[r2SCAN] non-crystalline InGaZnO4, O atom (bonded to 1 In, 1 Ga and 1 Zn; 3.56 Å from the defect) at an O vacancy with one H 2.1 Å away (charge -1; as H on metal; the missing O was bonded to 1 Ga and 2 Zn; the metals nearest to the vacant site are Zn at 1.4 Å, Ga at 1.6 Å, Zn at 2.8 Å, Zn at 3.4 Å and Zn at 3.6 Å) (remark: not checked against measurements; a learned potential made the glass; metals trap two of the electrons, and in HSE06 such forms are almost never as stable as charge +1; without the cell's charged background, about 0.2 eV higher per unit of positive charge; with the core hole its sign may differ): O 1s BE shift (initial state only) vs. mean O BE of the defect-free film = -0.47 eV, initial-state chemical shift of the O 1s XPS binding energy from the same atom's defect-free value = 0.19 eV
[r2SCAN] a-In-Zn-O (cation ratio In:Zn = 2:1), O atom (neighbours Zn at 2.01 Å (which has 3 O), Zn at 2.02 Å (4 O), In at 2.24 Å (5 O), In at 2.28 Å (6 O); 2.65 Å from the defect) at an O vacancy with one H 2.7 Å away (charge -1; as H on metal; the missing O was bonded to 3 In and 1 Zn; the metals nearest to the vacant site are In at 1.5 Å, In at 2.1 Å, Zn at 2.2 Å, In at 2.4 Å and In at 3.7 Å) (remark: not checked against measurements; a learned potential made the glass; it may ionize in a larger cell; metals trap two of the electrons, and in HSE06 such forms are almost never as stable as charge +1; without the cell's charged background, about 0.2 eV higher per unit of positive charge; with the core hole its sign may differ): O 1s BE shift (initial state only) vs. mean O BE of the defect-free film = 0.10 eV, initial-state chemical shift of the O 1s XPS binding energy from the same atom's defect-free value = 0.32 eV